DFT results

Nb3VO5 (P-1)
functional: r2SCAN+U
modulus of rigidity: 88 GPa
Young's modulus (Y): 222 GPa

bismuth niobium oxide BiNbO4 (P2/c, No. 13)
functional: r2SCAN+rVV10
B_0: 143 GPa

Ba2AgAs (Fm-3m)
functional: r2SCAN+rVV10
mean atomic volume: 32 Å³/atom

NF3 (P213, No. 198)
functional: HSE06+D3
formation energy per atom: -0.5 eV/atom